First-principles data

potassium cobalt titanium fluoride (K2Co3TiF12) [R-3m, rhombohedral] by r2SCAN meta-GGA => largest single-site spin moment (m_max) 2.770 μB
tantalum niobium carbide (TaNbC2) [P-6m2, hexagonal], (0001) in-plane biaxial strain of -0.8% by DFT-LDA => average DOS within approximately ±0.2 eV of the Fermi level 0.411 states/eV per atom, average Fermi velocity 6.371 10⁵ m/s, total energy per atom referenced to zero strain 3.240 meV per atom, average in-plane stress (tensile positive) -5.178 GPa
PtCuAl2 intermetallic [P2/m, monoclinic], (001) in-plane biaxial strain of -3% by EAM (force field) (remark: doubtful: it relaxed to a cell whose proportions differ from the given one's by over 8%) => total energy per atom referenced to zero strain 21.50 meV per atom, average in-plane stress (tensile positive) -8.201 GPa
Ni3AlBi intermetallic [P-6m2, hexagonal] by MACE-MPA-0 (machine-learned potential) => bulk modulus B_0 119 GPa
AsGa3PSb [P3m1, trigonal] by DFT (PBEsol) => C44 34.50 GPa, ν (Hill average) 0.260, empirical Vickers hardness estimate 5.612 GPa, polycrystalline longitudinal sound velocity 4.740 km/s, polycrystalline transverse sound velocity 2.698 km/s, θ_D from the mean sound velocity 310.9 K
CTeTiZn [R3m, rhombohedral] by DFT (PBE) (remark: doubtful) => average DOS within approximately ±0.2 eV of the Fermi level 0.125 states/eV per atom
HgCrO2 [Pnma] by PBE+U => a-axis lattice constant 11.34 Å, lattice parameter b 2.988 Å, c lattice constant 6.820 Å
Gd4GeSb7 [P1, triclinic] by PBE+U => a-axis lattice constant 4.179 Å, lattice parameter b 7.470 Å, c lattice constant 10.66 Å
tungsten rhenium oxide (WReO6) [P4/mmm, tetragonal], P4/mmm before relaxation by DFT (PBE) => average DOS within approximately ±0.4 eV of the Fermi level 0.167 states/eV per atom
barium chromium antimonide (BaCrSb2) [I4/mmm, tetragonal], -1.5% uniaxial strain parallel to [001] by DFT (PBEsol) => average DOS within approximately ±0.2 eV of the Fermi level 0.763 states/eV per atom, largest single-site spin moment (m_max) 3.005 μB, total energy per atom referenced to zero strain 0.851 meV per atom, σ (uniaxial, tension positive) -0.561 GPa
Bi2Sb2SeTe5 [Pm] by TPSS => hole effective mass (harmonic mean over directions) 0.263 m_0
beryllium zinc telluride (BeZnTe2) [P3m1, trigonal] by MACE-MPA-0 (machine-learned potential) => E_f -0.41 eV atom⁻¹